DFT results

r²SCAN on r²SCAN+rVV10 geometries predicts that a freestanding HfO2 membrane with (001) faces and 6 cation layers, derived from the tetragonal P42/nmc polymorph (indices based on a 3.6 × 3.6 × 5.2 Å unit cell, F substituted for 1 O per 25 Å² on each face, 2 F per O removed) (remark: not checked against measurements) has an E(parent bulk) − E(monoclinic P21/c bulk) of 147.5 meV per cation. r²SCAN on r²SCAN+rVV10 geometries predicts that a freestanding ZrO2 membrane with (112) faces and 8 cation layers, derived from the tetragonal P42/nmc polymorph (orientation given for a 3.6 × 3.6 × 5.2 Å bulk cell, each surface carrying 1 adsorbed HCl per 37 Å²) (remark: not checked against measurements) has an E(parent bulk) − E(monoclinic P21/c bulk) of 79.8 meV per cation. HSE06 on r²SCAN+rVV10 geometries predicts that a free-standing (011) film of 5 cation layers cut from polar orthorhombic (Pca21) Hf0.5Zr0.5O2 (polar axis c, Hf and Zr in alternate planes, bare) (remark: not checked against measurements) has an E(parent bulk) − E(monoclinic P21/c bulk) of 66.5 meV per cation.